First-principles data

* substrate-free ZrO2 film with a thickness of 8 cation layers, cut parallel to the (011) plane of the polar Pca21 crystal, polar axis c, 1×2 cell, with 3 × (OH⁻ added on the positive face and H⁺ added on the negative face) per 76 Å² cell: r²SCAN+rVV10 (remark: not checked against measurements; it may have no barrier to the lower form; only metastable) average bond length of 2-fold coordinated O at the negative polar surface 2.04 Å, ⟨q_Bader⟩ of O bound to 2 cations at the P− face -1.33 e, average bond length of 3-fold coordinated O at the negative polar surface 2.12 Å, ⟨q_Bader⟩ of O bound to 3 cations at the P− face -1.32 e, ⟨d(M–OH)⟩ for OH bound to 1 cation on the P− face 2.04 Å, mean Bader charge of OH ligands bound to 1 cation on the face at the negative end of the polarization -0.66 e
* substrate-free HfO2 film with a thickness of 8 cation layers, cut parallel to the (101) plane of the polar Pca21 crystal, polar axis c, 1×2 cell, with 3 × (OH⁻ added on the positive face and H⁺ added on the negative face) per 73 Å² cell: r²SCAN+rVV10 (remark: not checked against measurements) average M–O_2c bond length on the positive polar face 2.05 Å, mean net Bader charge of O coordinated to 2 metal atoms at the positive polar face -1.31 e, average M–O_3c bond length on the positive polar face 2.16 Å, mean net Bader charge of O coordinated to 3 metal atoms at the positive polar face -1.31 e, average M–(μ_2-OH) bond length at the P+ surface 2.23 Å, mean atoms-in-molecules (AIM) charge of OH shared by 2 cations on the positively poled face -0.70 e
* Pbcn Hf0.5Zr0.5O2 (001) slab in vacuum (4 cation layers), indexed on a 5.0 × 5.7 × 5.2 Å cell, Hf and Zr in alternate planes, bare: r²SCAN+rVV10 (remark: not checked against measurements) average bond length of 2-fold coordinated surface O 1.97 Å, Bader partial charge averaged over surface oxygen atoms bridging 2 cations -1.26 e, average bond length of 3-fold coordinated surface O 2.15 Å, Bader partial charge averaged over surface oxygen atoms bridging 3 cations -1.37 e